AlB3N4 (space group P-4m2), +2.4% (001) biaxial strain | r²SCAN | lattice constant a: 2.735 Å | lattice constant c: 7.668 Å | density: 3.343 g/cm³ | mean distance to the nearest neighbour: 1.647 Å | shortest distance from Al to its first shell of neighbours: 1.824 Å | longest distance from Al to its first shell of neighbours: 1.824 Å
Ti2IrCo5 (space group Amm2) | HSE06 | calculated band gap: 0.0 eV
Ni2WTi3 (space group P4/mmm), keeping the Ti3WIr2 lattice | PBEsol | resistivity times mean free path, ρλ (along c): 10.51 10⁻¹⁶ Ω m²
MnCu2SiSe4 (space group I-42m) | PBEsol+SOC | largest spin moment on one atom: 4.224 μB | largest orbital moment on one atom, in size: 0.017 μB
Cu3Co2Ti3 (space group P-62m) | PET-OMat-S (machine-learned potential) (remark: without LO-TO splitting) | highest zone-center phonon: 267 cm⁻¹
Cu3Ti (space group Fm-3m) | PBEsol | volume: 12 Å³ per atom
ZrTaS4 (space group Cm) | HSE06+D3(BJ) | density of states within about 0.2 eV of the Fermi level: 0.423 states/eV per atom | shear modulus (Hill average): 32.39 GPa | Young's modulus (Hill average): 81.59 GPa | Poisson's ratio (Hill average): 0.260
Zn2CuLi (space group P6_3/mmc) | PET-MAD-S 1.6 (machine-learned potential) | shear modulus (Hill average): 18.97 GPa | Young's modulus (Hill average): 51.67 GPa | elastic constant C11: 105.9 GPa | elastic constant C12: 80.08 GPa | elastic constant C13: 30.66 GPa | elastic constant C33: 85.57 GPa
KB2SbO6 (space group R-3) | PBEsol | elastic constant C33: 56.21 GPa | elastic constant C44: 19.60 GPa | Poisson's ratio (Hill average): 0.252 | longitudinal speed of sound in a polycrystal: 5.447 km/s | transverse speed of sound in a polycrystal: 3.139 km/s | elastic Debye temperature: 445.6 K
Hf3Ge3N8 (space group R-3m) | PBEsol | bulk modulus: 214 GPa
Cd3N (space group P-6m2) | PBEsol | density: 8.417 g/cm³ | mean distance to the nearest neighbour: 2.512 Å | lattice constant a: 3.261 Å | lattice constant c: 7.524 Å | mean distance from the Cd site to its first shell of neighbours: 2.877 Å
CaAuAs (space group P-6m2), +4.5% uniaxial strain along [1-100] | HSE06 | density of states within about 0.2 eV of the Fermi level: 0.172 states/eV per atom | mean Fermi velocity: 4.406 10⁵ m/s | energy relative to the unstrained cell: 12.49 meV/atom | uniaxial stress, positive in tension: 3.599 GPa
ZnCuMgAu (space group F-43m), keeping the AuAgCuZn lattice | HSE06 | calculated band gap: 0.0 eV
Al2B5N6P (space group R3m), +1.5% biaxial strain in the (0001) plane | PBEsol | density of states within about 0.4 eV of the Fermi level: 0.040 states/eV per atom | energy relative to the unstrained cell: 5.569 meV/atom | mean in-plane stress, positive in tension: 7.470 GPa
VCuAuAgTe4 (space group P222) | HISS (remark: doubtful) | hole mass (harmonic mean over directions): 0.437 m_e
BiInS2 (space group C2/m), at a pressure of 2 GPa | HSE06 | density of states within about 0.4 eV of the Fermi level: 0.120 states/eV per atom